Relaxed structures from a DFT study of these cases:
- a 2-atom Ir cluster on fluorinated α-Al2O3(0001), with 15.3 bridging F per nm²
- a single Ir adatom on fluorinated α-Al2O3(0001), with 15.3 bridging F per nm²
- a 3-atom Ir cluster on fluorinated α-Al2O3(0001), with 15.3 bridging F per nm²
- a 4-atom Ir cluster on fluorinated α-Al2O3(0001), with 15.3 bridging F per nm²
- a 5-atom Ir cluster on fluorinated α-Al2O3(0001), with 15.3 bridging F per nm²
- a 6-atom Ir cluster on fluorinated α-Al2O3(0001), with 15.3 bridging F per nm²

They can include metastable forms and reference structures, such as a clean host or a free molecule. Learned potentials proposed many of the starting structures, and made any amorphous part.

A slab (Al42F42Ir3O42, net moment 3 μB), relaxed in r2SCAN+rVV10 with the first 28 atoms held:
129
Lattice="12.5758 0 0 -6.2879 10.891 0 0 0 24.8" pbc="T T F"
F 10.911 0.64 2
F 1.388 1.123 2
F 3.873 1.349 2
F 6.419 2.195 2
F 9.472 2.679 2
F -0.618 2.905 2
F 1.928 3.751 2
F 4.981 4.235 2
F 7.466 4.461 2
F -2.564 5.307 2
F 0.489 5.791 2
F 2.975 6.017 2
F 5.521 6.863 2
F -4.002 7.347 2
F -1.516 7.573 2
F 1.03 8.419 2
F 4.082 8.903 2
F 6.568 9.129 2
F -3.462 9.975 2
F -0.409 10.458 2
F 2.077 10.684 2
Al 5.39 1.037 2.824
Al 0.899 2.593 2.824
Al 8.984 4.149 2.824
Al 4.492 5.705 2.824
Al 0.001 7.261 2.824
Al -4.49 8.817 2.824
Al 3.594 10.373 2.824
Al 10.78 2.075 3.15
Al 6.289 3.631 3.15
Al -2.694 6.742 3.15
Al 2.696 0.519 3.15
Al 1.798 5.187 3.15
Al 5.39 8.298 3.15
Al 0.9 9.853 3.151
O 4.28 0.076 4.065
O 6.777 0.557 4.064
O 9.605 0.924 4.064
O -0.211 1.632 4.065
O 2.287 2.112 4.065
O 5.113 2.479 4.065
O 7.874 3.188 4.065
O 10.371 3.668 4.065
O 0.622 4.034 4.064
O 3.382 4.743 4.064
O 5.88 5.223 4.064
O 8.706 5.591 4.065
O -1.11 6.3 4.064
O 1.388 6.78 4.065
O 4.215 7.147 4.065
O 6.976 7.856 4.064
O -3.103 8.336 4.065
O -0.277 8.703 4.064
O 2.484 9.411 4.065
O 4.982 9.892 4.064
O -4.767 10.259 4.065
Al 0.001 0 4.878
Al 8.086 1.556 4.879
Al 3.594 3.112 4.879
Al -0.897 4.668 4.879
Al 7.186 6.224 4.879
Al 2.696 7.779 4.888
Al -1.795 9.335 4.878
Al 5.391 1.038 5.423
Al 0.898 2.593 5.424
Al 8.983 4.149 5.424
Al 4.492 5.707 5.424
Al 0.003 7.26 5.425
Al -4.49 8.816 5.424
Al 3.592 10.371 5.425
O 8.36 0.118 6.236
O 11.188 0.482 6.241
O 1.112 0.961 6.241
O 3.87 1.669 6.241
O 6.696 2.04 6.241
O 9.196 2.518 6.242
O -0.622 3.222 6.241
O 2.206 3.594 6.24
O 4.705 4.074 6.241
O 7.464 4.78 6.242
O -2.286 5.149 6.242
O 0.211 5.625 6.237
O 2.972 6.336 6.24
O 5.804 6.705 6.236
O 8.301 7.185 6.241
O -1.519 7.892 6.241
O 1.307 8.261 6.24
O 3.807 8.741 6.24
O 6.565 9.448 6.24
O -3.184 9.817 6.242
O -0.685 10.296 6.24
Al 2.695 0.519 7.162
Al 10.779 2.074 7.162
Al 6.288 3.632 7.162
Al 1.797 5.187 7.159
Al -2.693 6.742 7.162
Al 5.39 8.297 7.159
Al 0.9 9.854 7.158
Al 0 -0.001 7.472
Al 8.083 1.556 7.473
Al 3.593 3.113 7.472
Al -0.897 4.666 7.473
Al 7.188 6.225 7.473
Al 2.696 7.779 7.493
Al -1.795 9.336 7.472
F 7.052 0.404 8.307
F 9.597 1.243 8.312
F -0.488 1.465 8.313
F 2.567 1.957 8.311
F 5.107 2.802 8.312
F 7.598 3.024 8.311
F -1.925 3.511 8.311
F 0.616 4.349 8.307
F 3.106 4.578 8.312
F 6.16 5.07 8.312
F 8.702 5.912 8.311
F -1.383 6.134 8.312
F 1.647 6.62 8.29
F 4.224 7.451 8.29
F 6.706 7.694 8.307
F -2.82 8.18 8.313
F -0.282 9.025 8.313
F 2.216 9.268 8.288
F 5.263 9.736 8.313
F -4.773 10.579 8.311
F -2.283 10.802 8.311
Ir 3.255 6.566 11.515
Ir 1.349 7.924 11.474
Ir 3.479 8.896 11.479

A slab (Al42F42Ir3O42, net moment 3 μB), relaxed in r2SCAN+rVV10 with the first 28 atoms held:
129
Lattice="12.5758 0 0 -6.2879 10.891 0 0 0 24.8" pbc="T T F"
F 10.911 0.64 2
F 1.388 1.123 2
F 3.873 1.349 2
F 6.419 2.195 2
F 9.472 2.679 2
F -0.618 2.905 2
F 1.928 3.751 2
F 4.981 4.235 2
F 7.466 4.461 2
F -2.564 5.307 2
F 0.489 5.791 2
F 2.975 6.017 2
F 5.521 6.863 2
F -4.002 7.347 2
F -1.516 7.573 2
F 1.03 8.419 2
F 4.082 8.903 2
F 6.568 9.129 2
F -3.462 9.975 2
F -0.409 10.458 2
F 2.077 10.684 2
Al 5.39 1.037 2.824
Al 0.899 2.593 2.824
Al 8.984 4.149 2.824
Al 4.492 5.705 2.824
Al 0.001 7.261 2.824
Al -4.49 8.817 2.824
Al 3.594 10.373 2.824
Al 2.696 0.519 3.153
Al 10.78 2.075 3.152
Al 6.288 3.63 3.152
Al 1.798 5.186 3.152
Al -2.694 6.742 3.152
Al 5.391 8.298 3.152
Al 0.899 9.854 3.152
O 4.28 0.076 4.065
O 6.778 0.556 4.066
O 9.604 0.924 4.066
O -0.212 1.632 4.065
O 2.287 2.112 4.066
O 5.113 2.48 4.066
O 7.873 3.188 4.066
O 10.371 3.668 4.066
O 0.621 4.036 4.065
O 3.382 4.744 4.066
O 5.88 5.224 4.066
O 8.707 5.591 4.066
O -1.111 6.3 4.066
O 1.388 6.78 4.065
O 4.216 7.148 4.065
O 6.975 7.855 4.066
O -3.103 8.335 4.066
O -0.276 8.703 4.066
O 2.483 9.412 4.066
O 4.981 9.892 4.066
O -4.768 10.258 4.066
Al 0.001 0.001 4.88
Al 8.085 1.556 4.88
Al 3.594 3.111 4.886
Al -0.897 4.668 4.881
Al 7.187 6.223 4.88
Al 2.696 7.779 4.879
Al -1.796 9.336 4.88
Al 5.39 1.038 5.425
Al 0.9 2.593 5.426
Al 8.984 4.15 5.426
Al 4.492 5.703 5.425
Al 0 7.262 5.425
Al -4.49 8.816 5.425
Al 3.594 10.372 5.425
O 8.362 0.113 6.243
O 11.187 0.481 6.242
O 1.109 0.958 6.239
O 3.872 1.669 6.24
O 6.699 2.038 6.241
O 9.198 2.518 6.244
O -0.621 3.224 6.243
O 2.206 3.596 6.239
O 4.707 4.072 6.241
O 7.463 4.78 6.243
O -2.286 5.148 6.245
O 0.213 5.63 6.24
O 2.971 6.341 6.238
O 5.798 6.705 6.242
O 8.299 7.184 6.243
O -1.52 7.892 6.243
O 1.306 8.263 6.243
O 3.807 8.741 6.242
O 6.564 9.445 6.241
O -3.183 9.818 6.241
O -0.684 10.297 6.242
Al 2.695 0.52 7.162
Al 10.78 2.074 7.16
Al 6.286 3.63 7.162
Al 1.799 5.188 7.159
Al -2.694 6.742 7.163
Al 5.39 8.297 7.161
Al 0.898 9.855 7.162
Al 8.084 1.557 7.475
Al 3.591 3.112 7.487
Al -0.894 4.668 7.477
Al 7.187 6.223 7.475
Al 2.695 7.78 7.474
Al -1.797 9.336 7.475
Al -6.284 10.887 7.475
F 7.057 0.402 8.312
F 9.597 1.246 8.314
F -0.492 1.46 8.313
F 2.547 1.956 8.285
F 5.111 2.797 8.311
F 7.599 3.025 8.312
F -1.914 3.508 8.322
F 0.622 4.36 8.305
F 3.123 4.602 8.291
F 6.159 5.069 8.312
F 8.701 5.911 8.313
F -1.384 6.135 8.313
F 1.669 6.627 8.314
F 4.208 7.467 8.312
F 6.7 7.69 8.312
F -2.823 8.181 8.313
F -0.283 9.024 8.313
F 2.209 9.248 8.312
F 5.26 9.735 8.312
F -4.771 10.57 8.307
F -2.282 10.803 8.313
Ir 0.693 2.338 11.291
Ir 2.493 3.817 11.513
Ir 2.851 1.51 11.665

A slab (Al42F42Ir3O42, net moment 3 μB), relaxed in r2SCAN+rVV10 with the first 28 atoms held:
129
Lattice="12.5758 0 0 -6.2879 10.891 0 0 0 24.8" pbc="T T F"
F 10.911 0.64 2
F 1.388 1.123 2
F 3.873 1.349 2
F 6.419 2.195 2
F 9.472 2.679 2
F -0.618 2.905 2
F 1.928 3.751 2
F 4.981 4.235 2
F 7.466 4.461 2
F -2.564 5.307 2
F 0.489 5.791 2
F 2.975 6.017 2
F 5.521 6.863 2
F -4.002 7.347 2
F -1.516 7.573 2
F 1.03 8.419 2
F 4.082 8.903 2
F 6.568 9.129 2
F -3.462 9.975 2
F -0.409 10.458 2
F 2.077 10.684 2
Al 5.39 1.037 2.824
Al 0.899 2.593 2.824
Al 8.984 4.149 2.824
Al 4.492 5.705 2.824
Al 0.001 7.261 2.824
Al -4.49 8.817 2.824
Al 3.594 10.373 2.824
Al 2.696 0.519 3.151
Al 10.78 2.075 3.152
Al 6.289 3.63 3.153
Al 1.797 5.187 3.152
Al -2.694 6.742 3.152
Al 5.39 8.297 3.152
Al 0.9 9.854 3.153
O 4.279 0.077 4.068
O 6.778 0.556 4.066
O 9.607 0.924 4.068
O -0.211 1.632 4.066
O 2.287 2.111 4.066
O 5.112 2.479 4.068
O 7.873 3.187 4.065
O 10.372 3.668 4.066
O 0.622 4.035 4.066
O 3.381 4.744 4.066
O 5.879 5.223 4.066
O 8.706 5.591 4.066
O -1.111 6.3 4.064
O 1.389 6.781 4.064
O 4.215 7.148 4.065
O 6.975 7.854 4.065
O -3.103 8.335 4.064
O -0.276 8.704 4.065
O 2.484 9.412 4.066
O 4.982 9.893 4.067
O -4.767 10.259 4.064
Al 0.003 0 4.876
Al 8.085 1.556 4.882
Al 3.593 3.114 4.881
Al -0.897 4.671 4.882
Al 7.186 6.221 4.882
Al 2.696 7.78 4.882
Al -1.795 9.334 4.881
Al 5.391 1.038 5.428
Al 0.899 2.595 5.423
Al 8.983 4.151 5.425
Al 4.492 5.705 5.425
Al 0.001 7.263 5.426
Al -4.491 8.81 5.422
Al 3.595 10.373 5.428
O 8.364 0.115 6.242
O 1.113 0.959 6.239
O 6.697 2.037 6.243
O 9.196 2.518 6.24
O -0.62 3.223 6.242
O 2.206 3.592 6.242
O 4.706 4.071 6.241
O 7.463 4.778 6.241
O -2.286 5.149 6.242
O 0.213 5.63 6.235
O 2.972 6.338 6.238
O 5.799 6.703 6.24
O 8.298 7.182 6.24
O -1.519 7.893 6.241
O 1.308 8.264 6.24
O 3.809 8.741 6.241
O 6.564 9.444 6.236
O -3.182 9.812 6.233
O -0.684 10.297 6.242
O 11.193 0.486 6.251
O 3.866 1.669 6.251
Al 2.698 0.503 7.141
Al 10.777 2.082 7.155
Al 6.29 3.628 7.166
Al 1.798 5.193 7.16
Al -2.695 6.744 7.165
Al 5.388 8.291 7.165
Al 0.9 9.855 7.165
Al 8.09 1.555 7.48
Al 3.595 3.121 7.479
Al -0.9 4.674 7.48
Al 7.187 6.221 7.479
Al 2.695 7.781 7.479
Al -1.793 9.334 7.48
Al 6.29 10.871 7.468
F 7.06 0.402 8.312
F 9.614 1.243 8.305
F -0.449 1.471 8.319
F 2.536 1.959 8.316
F 5.104 2.794 8.312
F 7.601 3.023 8.311
F -1.92 3.506 8.308
F 0.621 4.359 8.293
F 3.109 4.586 8.306
F 6.156 5.065 8.309
F 8.703 5.908 8.309
F -1.383 6.142 8.308
F 1.662 6.628 8.304
F 4.21 7.461 8.308
F 6.702 7.691 8.307
F -2.829 8.184 8.306
F -0.279 9.023 8.311
F 2.213 9.252 8.308
F 5.258 9.733 8.308
F -4.764 10.564 8.291
F -2.285 10.812 8.299
Ir 0.989 2.083 10.344
Ir -0.244 2.36 12.321
Ir 2.083 2.538 12.371

A slab (Al42F42Ir3O42, net moment 3 μB), relaxed in r2SCAN+rVV10 with the first 28 atoms held:
129
Lattice="12.5758 0 0 -6.2879 10.891 0 0 0 24.8" pbc="T T F"
F 10.911 0.64 2
F 1.388 1.123 2
F 3.873 1.349 2
F 6.419 2.195 2
F 9.472 2.679 2
F -0.618 2.905 2
F 1.928 3.751 2
F 4.981 4.235 2
F 7.466 4.461 2
F -2.564 5.307 2
F 0.489 5.791 2
F 2.975 6.017 2
F 5.521 6.863 2
F -4.002 7.347 2
F -1.516 7.573 2
F 1.03 8.419 2
F 4.082 8.903 2
F 6.568 9.129 2
F -3.462 9.975 2
F -0.409 10.458 2
F 2.077 10.684 2
Al 5.39 1.037 2.824
Al 0.899 2.593 2.824
Al 8.984 4.149 2.824
Al 4.492 5.705 2.824
Al 0.001 7.261 2.824
Al -4.49 8.817 2.824
Al 3.594 10.373 2.824
Al 2.696 0.519 3.152
Al 10.78 2.075 3.153
Al 6.289 3.63 3.152
Al 1.797 5.186 3.152
Al -2.694 6.742 3.152
Al 5.391 8.298 3.152
Al 0.899 9.854 3.152
O 4.279 0.076 4.064
O 6.779 0.556 4.066
O 9.606 0.923 4.067
O -0.212 1.632 4.065
O 2.287 2.113 4.065
O 5.113 2.48 4.065
O 7.873 3.188 4.065
O 10.371 3.668 4.065
O 0.622 4.036 4.065
O 3.382 4.745 4.066
O 5.88 5.224 4.065
O 8.707 5.591 4.065
O -1.109 6.3 4.066
O 1.389 6.78 4.066
O 4.215 7.149 4.068
O 6.975 7.856 4.066
O -3.103 8.336 4.065
O -0.275 8.704 4.066
O 2.484 9.411 4.068
O 4.982 9.89 4.067
O -4.768 10.259 4.066
Al 0.001 0.001 4.877
Al 8.085 1.558 4.884
Al 3.593 3.113 4.882
Al -0.898 4.667 4.883
Al 7.188 6.222 4.881
Al 2.695 7.779 4.882
Al -1.797 9.336 4.878
Al 5.39 1.042 5.422
Al 0.899 2.596 5.425
Al 8.985 4.148 5.426
Al 4.493 5.703 5.425
Al 0 7.259 5.426
Al -4.491 8.815 5.426
Al 3.595 10.374 5.427
O 8.361 0.11 6.241
O 11.192 0.479 6.246
O 1.118 0.962 6.237
O 3.871 1.67 6.239
O 6.698 2.036 6.241
O 9.197 2.515 6.24
O -0.621 3.225 6.24
O 2.207 3.595 6.24
O 4.707 4.072 6.24
O 7.464 4.779 6.24
O -2.284 5.15 6.24
O 0.215 5.629 6.241
O 2.973 6.338 6.24
O 5.802 6.703 6.237
O 8.3 7.183 6.241
O -1.519 7.893 6.241
O 1.31 8.264 6.244
O 6.564 9.449 6.245
O -3.186 9.818 6.241
O -0.691 10.297 6.234
O 3.808 8.748 6.255
Al 0.882 9.859 7.137
Al 2.702 0.522 7.162
Al 10.78 2.077 7.169
Al 6.29 3.628 7.165
Al 1.796 5.185 7.165
Al -2.693 6.74 7.163
Al 5.399 8.287 7.153
Al 0.015 0.016 7.468
Al 8.088 1.555 7.485
Al 3.595 3.115 7.479
Al -0.897 4.667 7.48
Al 7.191 6.218 7.479
Al 2.702 7.77 7.483
Al -1.803 9.333 7.476
F 7.047 0.395 8.301
F 9.605 1.238 8.302
F -0.475 1.477 8.304
F 2.566 1.957 8.307
F 5.11 2.796 8.308
F 7.6 3.025 8.31
F -1.929 3.515 8.308
F 0.619 4.352 8.308
F 3.11 4.584 8.307
F 6.157 5.067 8.307
F 8.706 5.906 8.309
F -1.38 6.14 8.307
F 1.663 6.624 8.309
F 4.224 7.46 8.297
F 6.709 7.692 8.305
F -2.828 8.179 8.31
F -0.284 9.024 8.305
F 2.182 9.246 8.32
F 5.3 9.736 8.338
F -4.767 10.581 8.31
F -2.278 10.805 8.308
Ir 2.494 9.608 10.792
Ir 4.823 9.762 10.831
Ir 3.615 9.853 12.844

A slab (Al42F42Ir3O42, net moment 3 μB), relaxed in PBEsol with the first 28 atoms held:
129
Lattice="12.5758 0 0 -6.2879 10.891 0 0 0 24.8" pbc="T T F"
F 10.911 0.64 2
F 1.388 1.123 2
F 3.873 1.349 2
F 6.419 2.195 2
F 9.472 2.679 2
F -0.618 2.905 2
F 1.928 3.751 2
F 4.981 4.235 2
F 7.466 4.461 2
F -2.564 5.307 2
F 0.489 5.791 2
F 2.975 6.017 2
F 5.521 6.863 2
F -4.002 7.347 2
F -1.516 7.573 2
F 1.03 8.419 2
F 4.082 8.903 2
F 6.568 9.129 2
F -3.462 9.975 2
F -0.409 10.458 2
F 2.077 10.684 2
Al 5.39 1.037 2.824
Al 0.899 2.593 2.824
Al 8.984 4.149 2.824
Al 4.492 5.705 2.824
Al 0.001 7.261 2.824
Al -4.49 8.817 2.824
Al 3.594 10.373 2.824
Al 2.696 0.519 3.166
Al 10.78 2.075 3.166
Al 6.289 3.631 3.166
Al 1.798 5.187 3.166
Al -2.694 6.742 3.166
Al 5.39 8.298 3.166
Al 0.9 9.853 3.166
O 4.28 0.077 4.079
O 6.776 0.557 4.078
O 9.606 0.923 4.078
O -0.211 1.633 4.079
O 2.286 2.112 4.079
O 5.113 2.478 4.079
O 7.874 3.189 4.079
O 10.37 3.668 4.079
O 0.622 4.034 4.078
O 3.382 4.745 4.078
O 5.878 5.223 4.078
O 8.707 5.59 4.079
O -1.11 6.301 4.078
O 1.387 6.78 4.079
O 4.215 7.146 4.079
O 6.976 7.857 4.078
O -3.104 8.336 4.079
O -0.276 8.702 4.078
O 2.485 9.412 4.08
O 4.981 9.892 4.078
O -4.766 10.258 4.079
Al 0.001 0 4.901
Al 8.086 1.556 4.902
Al 3.594 3.112 4.901
Al -0.897 4.668 4.902
Al 7.186 6.224 4.902
Al 2.696 7.779 4.912
Al -1.795 9.335 4.901
Al 5.391 1.038 5.437
Al 0.898 2.593 5.437
Al 8.983 4.149 5.438
Al 4.491 5.707 5.439
Al 0.003 7.26 5.439
Al -4.49 8.816 5.438
Al 3.592 10.371 5.439
O 8.358 0.118 6.259
O 11.189 0.483 6.265
O 1.113 0.96 6.265
O 3.869 1.669 6.264
O 6.697 2.042 6.264
O 9.197 2.516 6.265
O -0.624 3.222 6.264
O 2.207 3.595 6.264
O 4.706 4.072 6.264
O 7.463 4.78 6.265
O -2.285 5.15 6.265
O 0.212 5.623 6.26
O 2.972 6.337 6.265
O 5.805 6.706 6.26
O 8.302 7.183 6.264
O -1.52 7.892 6.264
O 1.308 8.261 6.265
O 3.807 8.74 6.265
O 6.564 9.448 6.264
O -3.183 9.818 6.265
O -0.684 10.295 6.263
Al 2.696 0.519 7.19
Al 10.779 2.074 7.19
Al 6.288 3.632 7.19
Al 1.797 5.187 7.188
Al -2.693 6.742 7.19
Al 5.39 8.297 7.188
Al 0.9 9.854 7.188
Al 0 -0.001 7.502
Al 8.083 1.556 7.503
Al 3.593 3.113 7.502
Al -0.897 4.666 7.503
Al 7.188 6.225 7.503
Al 2.696 7.779 7.527
Al -1.795 9.336 7.502
F 7.047 0.405 8.346
F 0.618 4.344 8.347
F 1.644 6.618 8.332
F 4.227 7.449 8.332
F 6.709 7.698 8.346
F 2.216 9.271 8.331
F 9.599 1.242 8.352
F -0.487 1.468 8.353
F 2.565 1.956 8.352
F 5.109 2.8 8.353
F 7.598 3.027 8.351
F -1.928 3.511 8.351
F 3.106 4.58 8.353
F 6.158 5.069 8.352
F 8.704 5.91 8.351
F -1.383 6.136 8.352
F -2.823 8.179 8.353
F -0.281 9.024 8.354
F 5.262 9.735 8.354
F -4.772 10.578 8.352
F -2.282 10.804 8.352
Ir 1.352 7.924 11.709
Ir 3.481 8.892 11.714
Ir 3.254 6.564 11.75

A slab (Al42F42Ir3O42, net moment 3 μB), relaxed in rev-vdW-DF2 with the first 28 atoms held:
129
Lattice="12.5758 0 0 -6.2879 10.891 0 0 0 24.8" pbc="T T F"
F 10.911 0.64 2
F 1.388 1.123 2
F 3.873 1.349 2
F 6.419 2.195 2
F 9.472 2.679 2
F -0.618 2.905 2
F 1.928 3.751 2
F 4.981 4.235 2
F 7.466 4.461 2
F -2.564 5.307 2
F 0.489 5.791 2
F 2.975 6.017 2
F 5.521 6.863 2
F -4.002 7.347 2
F -1.516 7.573 2
F 1.03 8.419 2
F 4.082 8.903 2
F 6.568 9.129 2
F -3.462 9.975 2
F -0.409 10.458 2
F 2.077 10.684 2
Al 5.39 1.037 2.824
Al 0.899 2.593 2.824
Al 8.984 4.149 2.824
Al 4.492 5.705 2.824
Al 0.001 7.261 2.824
Al -4.49 8.817 2.824
Al 3.594 10.373 2.824
Al 2.696 0.519 3.175
Al 10.78 2.075 3.175
Al 6.289 3.631 3.174
Al 1.797 5.187 3.175
Al -2.694 6.742 3.174
Al 5.39 8.298 3.175
Al 0.9 9.853 3.175
O 4.279 0.077 4.09
O 6.777 0.556 4.089
O 9.606 0.925 4.089
O -0.212 1.632 4.089
O 2.287 2.111 4.09
O 5.113 2.48 4.089
O 7.873 3.188 4.09
O 10.371 3.668 4.09
O 0.622 4.035 4.089
O 3.381 4.743 4.089
O 5.88 5.223 4.089
O 8.707 5.591 4.09
O -1.111 6.3 4.089
O 1.388 6.779 4.09
O 4.215 7.147 4.09
O 6.975 7.856 4.089
O -3.103 8.335 4.089
O -0.276 8.704 4.089
O 2.483 9.412 4.09
O 4.982 9.891 4.089
O -4.767 10.259 4.09
Al 0.001 0 4.916
Al 8.086 1.556 4.916
Al 3.594 3.112 4.916
Al -0.897 4.668 4.916
Al 7.186 6.224 4.916
Al 2.696 7.779 4.925
Al -1.795 9.335 4.916
Al 5.391 1.038 5.455
Al 0.898 2.593 5.455
Al 8.983 4.149 5.456
Al 4.492 5.707 5.456
Al 0.003 7.26 5.456
Al -4.49 8.816 5.456
Al 3.593 10.371 5.456
O 8.358 0.117 6.281
O 11.188 0.484 6.286
O 1.114 0.96 6.286
O 3.868 1.668 6.286
O 6.696 2.043 6.285
O 9.198 2.516 6.287
O -0.624 3.221 6.285
O 2.206 3.596 6.285
O 4.707 4.072 6.286
O 7.462 4.779 6.287
O -2.286 5.152 6.287
O 0.213 5.623 6.281
O 2.97 6.335 6.284
O 5.804 6.707 6.281
O 8.303 7.183 6.285
O -1.521 7.891 6.286
O 1.307 8.264 6.284
O 3.809 8.74 6.284
O 6.564 9.447 6.285
O -3.184 9.82 6.287
O -0.683 10.295 6.285
Al 2.696 0.519 7.215
Al 10.779 2.074 7.215
Al 6.288 3.632 7.215
Al 1.797 5.187 7.212
Al -2.693 6.742 7.215
Al 5.39 8.297 7.212
Al 0.9 9.854 7.211
Al 0 -0.001 7.532
Al 8.083 1.556 7.533
Al 3.593 3.113 7.533
Al -0.896 4.666 7.534
Al 7.188 6.225 7.534
Al -1.795 9.336 7.532
Al 2.696 7.779 7.554
F 7.037 0.408 8.377
F 9.601 1.229 8.382
F -0.477 1.475 8.382
F 2.553 1.961 8.381
F 5.11 2.788 8.382
F 7.609 3.034 8.381
F -1.94 3.516 8.381
F 0.62 4.334 8.377
F 3.116 4.588 8.382
F 6.145 5.074 8.382
F 8.706 5.897 8.381
F -1.372 6.144 8.382
F 1.633 6.624 8.359
F 4.227 7.436 8.359
F 6.717 7.705 8.377
F -2.834 8.184 8.383
F -0.279 9.011 8.382
F 2.227 9.279 8.358
F 5.249 9.739 8.382
F -4.77 10.565 8.381
F -2.272 10.813 8.381
Ir 1.34 7.925 11.738
Ir 3.486 8.902 11.742
Ir 3.258 6.555 11.777

A slab (Al42F42Ir3O42, net moment 3 μB), relaxed in PBEsol with the first 28 atoms held:
129
Lattice="12.5758 0 0 -6.2879 10.891 0 0 0 24.8" pbc="T T F"
F 10.911 0.64 2
F 1.388 1.123 2
F 3.873 1.349 2
F 6.419 2.195 2
F 9.472 2.679 2
F -0.618 2.905 2
F 1.928 3.751 2
F 4.981 4.235 2
F 7.466 4.461 2
F -2.564 5.307 2
F 0.489 5.791 2
F 2.975 6.017 2
F 5.521 6.863 2
F -4.002 7.347 2
F -1.516 7.573 2
F 1.03 8.419 2
F 4.082 8.903 2
F 6.568 9.129 2
F -3.462 9.975 2
F -0.409 10.458 2
F 2.077 10.684 2
Al 5.39 1.037 2.824
Al 0.899 2.593 2.824
Al 8.984 4.149 2.824
Al 4.492 5.705 2.824
Al 0.001 7.261 2.824
Al -4.49 8.817 2.824
Al 3.594 10.373 2.824
Al 2.696 0.519 3.167
Al 10.78 2.075 3.168
Al 6.289 3.63 3.168
Al 1.797 5.187 3.168
Al -2.694 6.742 3.167
Al 5.39 8.298 3.168
Al 0.9 9.854 3.168
O 4.28 0.078 4.081
O 6.777 0.556 4.08
O 9.608 0.924 4.082
O -0.211 1.633 4.08
O 2.286 2.111 4.081
O 5.112 2.478 4.082
O 7.873 3.188 4.079
O 10.371 3.668 4.08
O 0.623 4.034 4.08
O 3.381 4.745 4.08
O 5.878 5.223 4.079
O 8.706 5.59 4.079
O -1.11 6.301 4.078
O 1.388 6.78 4.078
O 4.216 7.147 4.079
O 6.975 7.856 4.078
O -3.104 8.334 4.078
O -0.275 8.703 4.079
O 2.485 9.414 4.08
O 4.981 9.893 4.081
O -4.766 10.258 4.078
Al 0.004 -0.001 4.901
Al 8.085 1.556 4.905
Al 3.593 3.114 4.905
Al -0.897 4.67 4.905
Al 7.186 6.222 4.905
Al 2.696 7.78 4.905
Al -1.795 9.333 4.904
Al 5.39 1.038 5.442
Al 0.899 2.594 5.437
Al 8.983 4.151 5.438
Al 4.492 5.705 5.439
Al 0.002 7.263 5.439
Al -4.491 8.81 5.435
Al 3.596 10.374 5.442
O 8.363 0.115 6.265
O 11.194 0.488 6.277
O 1.114 0.958 6.264
O 3.864 1.669 6.276
O 6.698 2.038 6.266
O 9.196 2.517 6.263
O -0.621 3.223 6.265
O 2.207 3.593 6.267
O 4.705 4.069 6.264
O 7.461 4.779 6.264
O -2.284 5.15 6.264
O 0.213 5.628 6.26
O 2.97 6.338 6.261
O 5.8 6.704 6.263
O 8.299 7.181 6.263
O -1.52 7.893 6.264
O 1.309 8.265 6.263
O 3.809 8.74 6.264
O 6.562 9.444 6.258
O -3.18 9.813 6.255
O -0.683 10.296 6.265
Al 2.698 0.503 7.171
Al 10.777 2.084 7.183
Al 6.289 3.628 7.193
Al 1.797 5.192 7.189
Al -2.695 6.744 7.192
Al 5.388 8.291 7.192
Al 0.901 9.855 7.193
Al 8.09 1.555 7.51
Al 3.593 3.119 7.511
Al -0.899 4.674 7.511
Al 7.187 6.221 7.509
Al 2.695 7.781 7.509
Al -1.793 9.334 7.51
Al 6.292 10.872 7.503
F 9.617 1.242 8.345
F -1.924 3.507 8.347
F 0.622 4.354 8.337
F 3.111 4.59 8.346
F 6.154 5.064 8.349
F 8.704 5.906 8.349
F -1.383 6.144 8.348
F 1.659 6.627 8.345
F 4.212 7.459 8.348
F 6.702 7.694 8.347
F -2.831 8.183 8.346
F 2.213 9.254 8.349
F 5.254 9.732 8.347
F -4.758 10.552 8.327
F -2.282 10.815 8.338
F 7.059 0.401 8.353
F -0.443 1.477 8.365
F 2.53 1.958 8.361
F 5.105 2.792 8.352
F 7.601 3.025 8.352
F -0.277 9.022 8.351
Ir 0.996 2.002 10.413
Ir -0.182 2.13 12.437
Ir 2.143 2.256 12.445
